First-principles data

Formula & Case & Functional & Remark & Result \\
\hline
transition state in the aqueous oxidation of the Si-Ge bond of SiH3-GeH3 (a cluster model of SiGe) by H2SO5 & 3 further explicit waters, etchant at 1 mol/L, its parts already together, one-step oxidation; at this point: Si-O forms, Ge-O forms, Si-Ge breaks, O-O breaks and 2 H transfers & B3LYP-D4/C-PCM & - & Si–Ge(leaving group) distance 2.489 Å; imaginary frequency magnitude 549 cm^-1; forming Si–O bond distance 1.879 Å; attack angle relative to the bond to the leaving group 74 degrees \\
vacuum-separated ZrO$_{2}$ (111) slab containing 6 cation planes and constructed from the non-centrosymmetric orthorhombic structure (space group Pca2_1) & P ∥ c, 1×2 supercell of area 92 Å², 2 OH⁻/H⁺ adsorbate pairs on the +/− polar faces, 2 Al on Zr sites plus 1 V_O, dopants in the first cation layer at the + face & r²SCAN on r²SCAN+rVV10 geometries & the same calculation in r2SCAN+rVV10 missed its lab check; includes a lasting rearrangement of the host & dopant segregation energy referenced to the central layers of the film (negative values favour segregation) -1.322 eV per Al \\
the aqueous equilibrium [Hg(C3H3O4)(OH)(H2O)2] ⇌ [Hg(C3H2O4)(OH)(H2O)2]⁻ + H⁺ & ligand, in any protonation state: malonate & PBE0-D3(BJ)/SMD//B3LYP-D4 with 12 explicit outer waters & the same calculation in ωB97M-V/SMD missed its lab check; the method's mean absolute error on like measurements is 2.2 log units; a structure keeps a stray imaginary mode & acid dissociation exponent at 25 °C 3.3 \\
ZnO (P63mc) with Pb on 6.25% of the Zn sites (2.6×10²¹ cm⁻³) & periodic array of neutral dopants, at the undoped r2SCAN lattice & DFT (r2SCAN) & not checked against measurements & mean lattice strain Δa/a on cell relaxation 1.142 %; fractional change in the c lattice constant if the supercell were relaxed 1.775 %; lattice strain perpendicular to the c axis upon cell relaxation 0.825 %; dopant lattice expansion coefficient β = (Δa/a)/N 4.32 Å3; calculated shift in band-gap energy when only the dopants' lattice strain is included -0.063 eV \\
4H-carborundum & vanadium on the Si site next to a Si monovacancy, on a hexagonal Si lattice site and a quasi-cubic Si lattice site, respectively, total spin moment 2 μB in the -1 charge state and 1 μB in the -2 charge state & HISS & the spin is unsure; a lower electronic state was found; such barriers missed their lab check, and real ones can be far lower & electron capture barrier from Marcus theory (initial charge state -1) 0.18 eV \\
amorphous In-Ga oxide (In:Ga = 3:1) & O atom (bonded to 4 In; 3.46 Å from the defect) at an O vacancy holding one H (charge -1; as H on metal; the missing O was bonded to 4 In; nearest metals In at 1.7 Å, In at 2.3 Å, In at 2.4 Å, In at 2.7 Å and In at 3.2 Å) & DFT (r2SCAN) & such values missed their lab check; a learned potential made the glass; it may ionize in a larger cell; metals trap two of the electrons, and in HSE06 such forms are almost never as stable as charge +1; the sign means little, as η is near 1 & nuclear quadrupole coupling constant C_Q of ¹⁷O 2.16 MHz; EFG asymmetry parameter η 0.92 \\
interstitial O in amorphous In-Zn oxide (In:Zn = 1:2) & at a site where it rests at charge 0 as a peroxide ion, with O bonded to Zn at 1.97 Å, Zn at 2.08 Å, and O bonded to In at 2.13 Å, In at 2.23 Å, Zn at 2.42 Å & DFT (r2SCAN) & a learned potential made the glass; not checked against measurements, and a related check on crystals missed; the RPA puts such levels lower in energy; one site in one model; includes a lasting rearrangement of the glass & (2−/0) charge transition level below the CBM 0.43 eV \\
third transition state in the aqueous cleavage of the Ti-N bond of Ti(OH)3-NHTi(OH)3 (a cluster model of the oxidised surface of a nitride of Ti) by HF2⁻ & 3 further explicit waters, etchant at 1 mol/L, a path on which the metal first binds the new group; at this point: Ti-N breaks & B3LYP-D4/C-PCM & - & imaginary frequency magnitude 38 cm^-1 \\
ZnO (zinc(II) oxide) & Ag on the Zn site next to N on the O site ($\mathrm{Ag_{Zn}}$–$\mathrm{N_{O}}$), charge +1, spin 1/2, about Cs symmetry, nucleus: O with 4 Zn at 1.95 to 1.99 Å, 4.78 Å from the atom with the most spin, mean of 2 alike & hybrid DFT (HSE06) & this charge is never the stable one; the ground state is unsure & smallest-magnitude principal value of the ¹⁷O hyperfine tensor 5.00 MHz; ¹⁷O principal hyperfine coupling constant (middle by magnitude) 5.13 MHz; principal component of A(¹⁷O) with the largest absolute value 12.4 MHz; core-polarisation term of the isotropic ¹⁷O HFCC -1.98 MHz \\
GaN (P63mc) with Hf on 6.25% of the Ga sites (2.7×10²¹ cm⁻³) & periodic array of neutral dopants, at the undoped r2SCAN lattice & DFT (r2SCAN) & the same calculation in HSE06 missed its lab check & spin-orbit correction to the optical effective mass m*$_{opt}$ in a rigid-band model of the pristine host at equal electron density 0.0 % \\
O vacancy with added N near the amorphous HfO$_{2}$/amorphous InGa$_{3}$Zn$_{2}$O$_{8}$ interface & d$_{int}$ = 0.1 Å (in a-HfO$_{2}$, from interface #2) & DFT (r2SCAN) & one site in one model; the glass itself may hold the carrier; the passivant doesn't stay bonded at the defect; the defect moves or rebonds away from this site; includes a wider rearrangement of the stack; its depth differs with its charge; the same calculation in HSE06 missed its lab check & thermodynamic transition level ε(+5/+4) relative to the valence band maximum of amorphous InGa$_{3}$Zn$_{2}$O$_{8}$ 0.37 eV \\
the reaction SiHCl3* → SiCl3* + H* on Si-terminated tetragonal WSi2(112) precovered with 4.8 CH3 per nm² & 1.24 nm² cell & rev-vdW-DF2 & this method missed its lab check on clean surfaces' barriers; the layer rearranges into a higher form than its reference, and a lower one may exist; it binds differently on the clean surface & E$_{TS}$(covered) − E$_{TS}$(clean), both relative to the gas phase 1.21 eV \\
SiH2I2 adsorbed on Si-terminated CoSi2(111) precovered with 6.3 I per nm² & 1.12 nm² cell & rev-vdW-DF2 & this method missed its lab check on clean surfaces; the layer has a lower arrangement that the search missed & binding energy to the surface (negative if bound) -0.52 eV; ΔΔE_ads vs. clean surface (positive = weaker binding) 0.01 eV \\
amorphous oxide with a metal composition of In:Ga:Zn = 3:1:1 & O atom (bonded to 3 In and 1 Zn; 3.13 Å from the defect) at an O vacancy (charge 0; the missing O was bonded to 2 In and 1 Ga; nearest metals In at 1.4 Å, Ga at 1.8 Å, In at 2.9 Å, In at 3.3 Å and Zn at 3.5 Å) & DFT (r2SCAN) & such values missed their lab check; a learned potential made the glass; includes a lasting rearrangement of the glass & nuclear quadrupole coupling constant C_Q of ¹⁷O 2.48 MHz; EFG asymmetry parameter η 0.33 \\
amorphous oxide with a metal composition of In:Ga:Zn = 10:1:1 & O atom (bonded to 3 In and 1 Zn; 3.94 Å from the defect) at interstitial H (charge -1; as H on metal; nearest metals In at 1.8 Å, In at 2.6 Å, In at 2.9 Å, In at 3.0 Å and In at 3.1 Å) & DFT (r2SCAN) & such values missed their lab check; a learned potential made the glass; the structure isn't a minimum in HSE06; usually not the lowest form at this charge & nuclear quadrupole coupling constant C_Q of ¹⁷O -1.02 MHz; EFG asymmetry parameter η 0.86 \\
Cu migration along the hcp Ru (11$\bar{2}$2)[1$\bar{1}$00] symmetric tilt GB & - & DFT (PBEsol) & the same calculation in r2SCAN missed its lab check & energy of Cu in the substitutional position above its ground-state configuration there 0.00 eV; energy of the Cu_Ru–v_Ru pair above the most favourable Cu configuration there 2.35 eV \\
alpha-quartz germanium oxide & F on the O site next to Si on the Ge site ($\mathrm{F_{O}}$–$\mathrm{Si_{Ge}}$), charge 0, spin 1/2, about C1 symmetry, nucleus: O with 2 Ge at 1.73 to 1.78 Å, 1.78 Å from the atom with the most spin & r²SCAN on HSE06 geometries & this charge is never the stable one & e²qQ/h for ¹⁷O -7.20 MHz; atomic spin population (Voronoi partitioning) 0.092 electrons \\
diffusion of subsurface F toward the Si/Ti-terminated Ti$_{5}$Si$_{3}$(0001) surface & 2.1 fluorine atoms per square nanometer, reaching the best surface site from the best buried site no deeper than 2.15 Å & BEEF-vdW + harmonic transition-state theory on rescaled rev-vdW-DF2 geometries and vibrations & not checked against measurements; not fully relaxed & log₁₀(k/s⁻¹) at 200 °C 7.3; log₁₀(k/s⁻¹) at 300 °C 8.2; log₁₀(k/s⁻¹) at 400 °C 8.8 \\
the reaction 3/2 Ti(N(CH3)2)2Cl2(g) + 5 Al(C2H5)3(g) → TiAl(s) + 3 Al(N(CH3)2)(C2H5)2(g) + Al(C2H5)2Cl(g) + 1/2 TiCl4(g) + 7/2 C2H4(g) + 7/2 C2H6(g) & - & r²SCAN+rVV10//rev-vdW-DF2 & this method missed its lab check, putting depositions too far uphill & electronic energy change of the reaction, ΔE 0.80 eV; ΔG at 200 °C with each gas at 1 bar -2.08 eV; ΔG at 300 °C with each gas at 1 bar -2.65 eV; ΔG at 400 °C with each gas at 1 bar -3.20 eV \\
distorted form of the adsorbate-free c-TaN(100) surface & surface Ta atom (bonded to 5 N, and to Ru of the adsorbate; level with the adsorbate-free surface's top heavy atom) beside intact adsorbed Ru(EtCp)2, surface coverage 0.65 nm⁻² & RPBE ΔSCF on r²SCAN+rVV10 geometries & its lab check passed, but had no case like this; the thin slab distorts; the surface is metastable, as it has a lower form; a lower magnetic state wasn't used; partly dissociated, with a bond stretched by over 18%; the slab is probably too thin, so it may be 0.4 eV off; its calibration, in a metal, may not carry over; a bond of the surface opens & E$_{B}$(Ta 4f7/2) (E$_{F}$ = 0, calibrated to one experimental line) 23.75 eV \\
amorphous In-Zn-O with In:Zn = 1:1 & O atom (bonded to 2 In and 2 Zn; 2.90 Å from the defect) at an O vacancy with one H 2.0 Å away (charge -1; as H on metal; the missing O was bonded to 3 In and 1 Zn; the metals nearest to the vacant site are Zn at 1.5 Å, In at 2.0 Å, In at 2.3 Å, In at 2.8 Å and In at 3.0 Å) & DFT (r2SCAN) & such values missed their lab check; a learned potential made the glass; it may ionize in a larger cell; metals trap two of the electrons, and in HSE06 such forms are almost never as stable as charge +1; the sign means little, as η is near 1 & nuclear quadrupole coupling constant C_Q of ¹⁷O -3.18 MHz; EFG asymmetry parameter η 0.91 \\
reaction CHCHC* → CHC* + CH* on Ni-terminated δ-Ni2Si(100) (axes b < a < c) precovered with 15.3 Si per nm² & surface cell area 1.05 nm² & rev-vdW-DF2 & the surface itself rearranges & r‡(C–C), breaking bond 2.28 Å; transition-state imaginary-mode wavenumber with immobile slab atoms, sign dropped 260 cm^-1; net adsorbate charge at the transition state from Bader analysis -3.17 e; ZPE correction to the forward barrier -0.10 eV \\
bond scission in MoBr$_{3}$* yielding MoBr$_{2}$* + Br* on hexagonal MoSi$_{2}$(10$\bar{1}$1) terminated by Si atoms & - & r²SCAN+rVV10//rev-vdW-DF2 & this method puts whole depositions too far uphill; the surface itself rearranges & reaction energy relative to isolated adsorbed species, without coadsorbate interactions -0.62 eV \\
gas-phase protolysis WH2Cp2 + PH3 → WH2(PH2)Cp + CpH & - & r²SCAN-D4//ωB97X-D3(BJ) & the same calculation in ωB97M-V missed its lab check on activation energies & 298 K enthalpy of the transition structure for elementary step 1 of 2 on the singlet PES relative to infinitely separated reactants 148.6 kJ mol⁻¹ \\